InGaZnO4 in the amorphous state, In atom (with a share of the trapped electrons; neighbours O at 2.01, 2.17 and 2.22 Å; nearest metal In at 2.81 Å; 2.04 Å from the defect) at an O vacancy (charge 0; the missing O was bonded to 3 In and 1 Zn; nearest metals In at 1.5 Å, In at 2.0 Å, In at 2.4 Å, Zn at 2.5 Å and Zn at 3.1 Å) | r2SCAN meta-GGA (remark: a learned potential made the glass) | increase in s-electron count within the atomic sphere relative to the same atom without the defect: 0.11